AgMgAsS₄ (I4̄, no. 82)
functional: DFT (PBEsol)
bulk modulus B0: 35 GPa

LuPd (Cmcm, no. 63)
functional: r2SCAN+SOC
heat of formation: -0.96 eV/atom

rock salt BaO
functional: DFT-LDA
volume per atom: 20.4 Å3/atom

Ta2MoCo (P4/mmm)
functional: optB88-vdW
remark: doubtful: it includes the strain energy of another functional's geometry
heat of formation: -0.16 eV/atom